First-principles data

According to r²SCAN ΔSCF, an In atom (neighbours O at 2.08, 2.16, 2.21, 2.21, 2.23 and 2.27 Å; nearest metal In at 3.23 Å) in a-In$_{2}$O$_{3}$ (quenched structure 2, no defects) (remark: not checked against measurements; a learned potential made the glass) has an In 3d core-level binding energy shift relative to the In average in the defect-free film of -0.08 eV.
According to transition-state theory on HSE06-D3(BJ)//r²SCAN+rVV10, the reaction O-H* + Hf(NMe2)4 → O-Hf(NMe2)3* + HNMe2 (Hf(NMe2)4 = tetrakis(dimethylamido)hafnium) at a full inhibitor layer of (dimethylamino)trimethylsilane (bound by SiMe3(NMe2) + H* → SiC3H9* + C2H7N; 3.4 per nm²) on amorphous InGaZnO$_{4}$ surface with an OH density of 6.9 nm⁻² (cell footprint 1.16 nm², gas pressure set to 10 Pa) (remark: not checked against measurements; a surface atom is drawn up, over an unknown barrier; an unconfirmed saddle; one patch of a glass that a learned potential made; the slab has a lower form; with estimated vibrations) has a common logarithm of the net per-site reaction rate in s⁻¹ at 150 °C, competition from other reactions ignored of -29.9, a common logarithm of the net per-site reaction rate in s⁻¹ at 250 °C, competition from other reactions ignored of -25.3 and a common logarithm of the net per-site reaction rate in s⁻¹ at 350 °C, competition from other reactions ignored of -22.1.
At the HSE06 at r²SCAN's lattice level, a pair made of B on a lattice site and Au on a lattice site in diamond cubic elemental silicon in Fd$\bar{3}$m, no. 227 (C3v-symmetric defect, net charge +1) shows a mean B–Si distance over 3 neighbors of the defect B atom in a 64-site cell with one k-point of 2.057 angstrom.
According to r2SCAN meta-GGA, an H on metal at an O vacancy holding two H (charge 0) in a-In–Ga–Zn–O with cation ratio In:Ga:Zn = 3:1:2 (remark: such values missed their lab check, which had only other elements; a learned potential made the glass; some sites include a lasting rearrangement of the glass) has an absolute ²H quadrupole coupling constant C_Q, averaged over 10 sites of 0.059 MHz, a ²H nuclear quadrupole coupling constant C_Q (absolute value, minimum over 10 sites) of 0.036 MHz, a maximum magnitude of the ²H quadrupolar coupling constant C_Q over 10 sites of 0.088 MHz and a 1σ dispersion in the magnitude of C_Q (e²qQ/h) for ²H over 10 sites of 0.015 MHz.
According to r²SCAN with semicore states, an O atom (bonded to 4 In at 2.07 to 2.28 Å) in amorphous In-Ga mixed oxide with a molar In-to-Ga ratio of 2:1 (quenched structure 2, no defects) (remark: such values missed their lab check; a learned potential made the glass) has a C_Q(¹⁷O) of -1.77 MHz.
According to r²SCAN+rVV10, ZrCl$_{4}$ on TiN(111) capped by 1 ML O in the N lattice sites of the next layer (molecularly adsorbed at 1.08 per nm²) (remark: an idealized termination; at best metastable, as a reacted form is lower in r2SCAN+rVV10) has a deformation energy of the substrate of 0.01 eV, an adsorbate deformation energy of 0.01 eV, an interaction energy of adsorbate and substrate frozen in their adsorbed geometries of -0.51 eV, a non-local dispersion part of the adsorption energy of -0.38 eV, a ΔE$_{ZPE}$ on adsorption of 0.01 eV and a highest harmonic ν̃ of the adsorbate of 425 cm-1.
At the RPBE level, isolated Cu_ad on Ru(0001) (biaxial tension, ε = 3%) (remark: not checked against measurements) shows a surface migration energy by the hopping mechanism, easiest direction of 0.119 eV.
At the r²SCAN+rVV10 level, the reaction B-C + NH3 → B-NH2 + H-C of one molecule with one B-C bond in amorphous SiBCN with 8% H (modelled as Si28B24N54C8H10) (at one 1.64 Å bond picked for a low transition state and for a low product, with the attacked B bonded to 1 N and 2 C, and the leaving C to 2 B and 2 Si at angles of 91°, 117° and 121° to the bond) (remark: the glass is a bond-switching model; this glass's gap and easiest reactions may be those of defects) shows a calculated E$_{LUMO}$ − E$_{HOMO}$ at Γ for the starting cell without the molecule of 2.25 eV, a calculated Γ-point band gap of the supercell in the pre-reaction complex of 2.16 eV, a calculated E$_{g}$ (Γ point, TS) of 2.15 eV and a calculated Γ–Γ gap of the periodic cell in the product configuration of 2.18 eV.
According to RPBE + harmonic transition-state theory on rescaled rev-vdW-DF2 geometries and vibrations, chlorine ingress at the θ-CuAl$_{2}$(001) surface with Al termination (1.4 Cl/nm², most stable site at depth ≤ 2.15 Å → most stable site at 2.15–4.3 Å depth) (remark: not checked against measurements) has a log10 k (k in s⁻¹) at 200 °C of 5.9, a log10 k (k in s⁻¹) at 300 °C of 7.1 and a log10 k (k in s⁻¹) at 400 °C of 7.9.
At the r²SCAN-D4//PBE0-D3(BJ) level, the gas-phase reaction MoCl5(NH2) → MoCl5 + NH2 (remark: not checked against measurements) shows a reaction enthalpy for bond cleavage at 298 K of 160.5 kJ/mol.
At the ωB97X-D3(BJ) level, gaseous CoH(CO)2⁻ (doublet, anion of: dicarbonylhydridocobalt) shows a Hirshfeld charge q(Co) of -0.18 e, a Hirshfeld charge q(H) of -0.25 e, a Hirshfeld charge q(CO) of each carbonyl ligand of -0.29 e, a Hirshfeld N$_{α}$ − N$_{β}$ for the Co atom of 1.27, a Hirshfeld N$_{α}$ − N$_{β}$ for the H atom of 0.00 and a Hirshfeld spin population per carbonyl ligand of -0.14.
According to r2SCAN meta-GGA, N migration by the vacancy mechanism in monoclinic HfO2 in P21/c (path: the lowest for long-range travel along one line, on O's site, paired with a vacancy of O, charge +1) (remark: a rival form or path lies close; not checked against measurements) has a lowest principal value of the elastic dipole difference, saddle point minus orientation-averaged ground state (positive = expansive) of -8.8 eV, a middle eigenvalue of ΔP = P$_{saddle}$ − ⟨P$_{ground}$ state⟩, with ⟨ ⟩ the average over orientations (positive for lattice expansion) of -2.8 eV and a largest principal value of the saddle-point elastic dipole tensor relative to the orientationally averaged ground-state dipole tensor (positive for lattice expansion) of 2.3 eV.
At the rev-vdW-DF2 level, Ni(dmap) adsorbed on Ni/Si-terminated NiSi(111) (dmap: 1-dimethylamino-2-propoxide) shows a shortest Ni–Si bond length between adsorbate and surface of 2.27 angstrom, a shortest Ni_ads–Ni_surf distance of 2.52 angstrom, a shortest O–Si bond length between adsorbate and surface of 1.68 angstrom, a length of the longest C-C bond within the adsorbed species of 1.55 angstrom, a d_C–O of the adsorbed species of 1.44 angstrom and a d_Ni–N of the adsorbed species of 2.06 angstrom.
At the r²SCAN+rVV10 level, the reaction O-HfI3* + H2O + H2O → O-HfI2(OH)* + HI + H2O (co-reactant's ligand exchange; following O-H* + HfI4 → O-HfI3* + HI; the grafted Hf is bonded to one O and one OH of the surface) on hydroxylated α-cristobalite SiO$_{2}$(101) with 4.9 single silanols per nm² (periodic surface cell, 1.63 nm²) shows a d(Hf-O) of the new bond, product of 1.97 angstrom.
At the r²SCAN ΔSCF on r²SCAN+rVV10 geometries level, a Si atom (in SiH3; bonded to 3 H, and to Ge of the surface; one of 2 alike) of reacted Si2H6 (split into 2 × SiH3 (on Ge)) on bare (100)-oriented germanium surface with asymmetric dimers in a primitive (2×2) pattern (at a coverage of 0.78/nm²) (remark: its lab check passed, but had no case like this; other products may be lower) shows a Si 2p3/2 binding energy (referenced to the vacuum level of the adsorbate-free surface, calibrated to one measured line) of 104.73 eV.
At the HSE06 on r²SCAN geometries level, a Ga atom (bonded to 4 O; 2.21 Å from the defect) at interstitial H (charge -1; as H on metal; nearest metals Ga at 1.7 Å, Ga at 2.2 Å, In at 2.3 Å, In at 2.9 Å and Ga at 3.1 Å) in amorphous In-Ga mixed oxide with a molar In-to-Ga ratio of 1:1 (remark: such values missed their lab check; a learned potential made the glass; usually not the lowest form at this charge; includes a lasting rearrangement of the glass) shows a ⁷¹Ga NMR quadrupolar coupling parameter C_Q of 25.1 MHz.
At the PBEsol on rescaled r²SCAN geometries level, an isolated 1.78 nm thick (111) slab of iridium in Fm$\bar{3}$m, no. 225 (thickness: 8 atomic layers, top-side adsorbate: ordered N at 7.8 atoms/nm², temperature: 300 K, transport direction: [10$\bar{1}$]) (remark: not checked against measurements) shows a ballistic conductance per unit width G/W of 33.5 G₀/nm, a Sharvin conductance per unit area of 1.47 ×10¹⁵ S/m², a ballistic conductance per unit area relative to bulk of 0.718, a (σ/τ)/(σ/τ)_bulk at equal constant τ of 0.505 and a ballistic conductance normalised by that of the bare film for the same transport direction of 0.845.
At the PBEsol ΔSCF on r²SCAN+rVV10 geometries level, a C atom (in C5H9N2, which has no bond to the surface; bonded to 3 H and N; one of 2 alike) of reacted 1,3-dimethylimidazol-2-ylidene (turned into C5H9N2 (with H from the slab, with no bond to the surface)) on Si$_{0.5}$Ge$_{0.5}$(100)-(2×1) slab whose dimer atoms each carry one H (at a coverage of 0.82/nm²) (remark: not checked against measurements; one random arrangement of the alloy; other products may be lower) shows a core-level C 1s binding-energy shift (relative to C bonded to 3 H and N in gaseous IMe) of -0.76 eV.
At the LAK on r²SCAN geometries level, an O atom (neighbours Zn at 1.87 Å (which has 4 O), In at 2.16 Å (6 O), In at 2.25 Å (5 O), In at 2.26 Å (5 O); 2.75 Å from the defect) at an O vacancy (charge +2; the missing O was bonded to 3 In and 1 Zn; nearest metals In at 2.2 Å, In at 2.2 Å, In at 2.4 Å, Zn at 2.9 Å and In at 3.6 Å) in a-In–Ga–Zn–O with cation ratio In:Ga:Zn = 2:1:1 (remark: such values missed their lab check; a learned potential made the glass; includes a lasting rearrangement of the glass) shows a C_Q(¹⁷O) of 0.49 MHz and an electric field gradient asymmetry parameter of 0.65.
At the r²SCAN+rVV10 level, AlMe3 adsorbed on AlN(0001), with OH on three in four of the top Al atoms and H2O on the rest (molecularly adsorbed at 1.00 per nm²) (remark: not checked against measurements; the slab has an unscreened polarization field; the surface is metastable, as it has a lower form) shows an adsorption energy referenced to ½ (AlMe3)2 of -0.82 eV.
According to HSE06 on r²SCAN geometries (VASP), tin replacing arsenic at the intrinsic stacking fault on the (111) plane in gallium monoarsenide in F$\bar{4}$3m, no. 216 (charge state -1) (remark: not checked against measurements; uncertain by about 0.005 eV from the potential step across the fault) has a dopant segregation energy at the site closest to the fault plane, taken from the side of the polar fault with the lower dopant energy, negative values meaning segregation is favored of -0.015 eV.
At the B2GP-PLYP-D3(BJ)//ωB97X-D3(BJ) level, the gas-phase dissociative electron attachment e⁻ + CHCl=CHCl → CHClCCl + H⁻ (parent molecule: (Z)-1,2-dichloroethylene) (remark: not checked against measurements) shows a thermodynamic threshold (T = 0 K) of 4.09 eV.
According to rev-vdW-DF2, acac-covered Al$_{3}$Sc(111) with Al/Sc termination (2.03 nm² cell, acac: acetylacetonate) (remark: the surface itself rearranges) has a work function at a coverage of 3.4 per nm² of 2.73 eV and a Bader net charge per adsorbed species (mean) at 3.4/nm² of -1.66 e.
At the r²SCAN + Boltzmann transport with a constant mean free path level, BaPdSb$_{2}$ in Cmcm, no. 63 (r2SCAN-relaxed structure, a < c < b) (remark: this method missed its lab check; without dispersion, so weakly bound layers or chains may lie too far apart; so anisotropic that a polycrystal's value can lie far from the mean) shows a low-field ordinary Hall constant at 295 K for a field applied along the a direction (positive if hole-like) of -6.07 ×10⁻¹⁰ m³/C, a weak-field ordinary Hall coefficient at 295 K with the magnetic field along the b axis of 3.14 ×10⁻¹⁰ m³/C, a low-field ordinary Hall coefficient R$_{H}$ at 295 K for B ∥ c of 22.4 ×10⁻¹⁰ m³/C and a direction-averaged ordinary low-field Hall coefficient R$_{H}$ at 295 K (negative for electrons) of 6.48 ×10⁻¹⁰ m³/C.